Computed values

BiSbTe₃ (R3m), sheet, 1 layer; PBE+D3(BJ); computed bandgap energy: 0.83 eV